We ran optB88-vdW//rev-vdW-DF2 on the reaction Zn(C2H5)* → Zn* + C2H5* on Ru(0001) (remark: this method puts whole depositions too far uphill) and found that its reaction energy with each species adsorbed separately is -0.29 eV.